Task: estimate the r²SCAN result for monoclinic LuWO$_{4}$ (space group C2/c).
Answer: volume 12 Å³/atom

Q: What does r²SCAN give for trigonal Ba$_{3}$MnSb$_{2}$O$_{6}$ (space group P$\bar{3}$m1)?
A: The lattice constant a is 5.866 Å, the lattice constant c is 7.005 Å, the density is 6.415 g/cm³, the mean distance to the nearest neighbour is 2.236 Å and the shortest distance from O to its first shell of neighbours is 2.031 Å.

Q: What does HSE06 give for LaAgPb (space group P63mc)?
A: The calculated band gap is 0.0 eV.

Task: estimate the OFR2 result for tetragonal Sr$_{2}$Pt$_{4}$AgSb$_{3}$ (space group P$\bar{4}$m2) (-3% axial strain in the [001] direction).
Answer: volume 22 Å³/atom

Q: What does SevenNet-l3i5 (machine-learned potential) give for tetragonal Pt$_{5}$SnSb (space group P4/mmm)?
A: The shear modulus (Hill average) is 35.73 GPa, the Young's modulus (Hill average) is 100.3 GPa, the elastic constant C11 is 219.4 GPa, the elastic constant C12 is 155.3 GPa, the elastic constant C13 is 151.9 GPa and the elastic constant C33 is 199.1 GPa.

Task: estimate the PBEsol result for orthorhombic ordered SrNiSi$_{0.5}$Ge$_{2.5}$ (space group Amm2).
Answer: density of states within about 0.2 eV of the Fermi level 0.369 states/eV per atom

Q: What does LDA give for Ni3In2Se2 (space group R-3m)?
A: The density of states within about 0.2 eV of the Fermi level is 0.539 states/eV per atom.

Task: estimate the OFR2 result for LaOs2Zn2C (space group P4/mmm).
Answer: density of states within about 0.2 eV of the Fermi level 0.536 states/eV per atom